Crystal	Space group	System	Functional	Result
NaLiTlMgSbSe4	P63mc	(10-10) surface	r²SCAN+rVV10	specific surface energy 0.49 J/m^2
La4FeIr5	C2/m	-	DFT-r2SCAN	elongation of the equilibrium crystal shape 1.05; flatness of the Wulff polyhedron 1.14; fraction of the Wulff shape covered by the predominant {hkl} family 21 %; surface energy weighted by Wulff facet area fractions 1.21 J/m^2; 5 nm particle formation energy -0.440 eV per atom; sphericity of the equilibrium crystal shape 0.95
ZrRe3N6	P63/mcm	-	DFT-r2SCAN	shear modulus 135 GPa; tensile modulus 342 GPa
beryllium carbonate	#142	-	DFT-HSE06	computed bandgap 7.96 eV
LaIn2GaN4	I-42m	-	DFT-HSE06	computed minimum vertical gap between the valence and conduction bands 1.81 eV; computed E_g^SOC 1.54 eV
NH4Cd2F5	#59	-	DFT-HSE06	computed bandgap 5.77 eV
TlBaSnTaO6	#216	-	DFT-r2SCAN	self-trapping energy of the hole polaron 0.30 eV; depth of the hole polaron level 1.14 eV
Ca2C3H3IBr3	#147	-	DFT-HSE06	computed bandgap 3.23 eV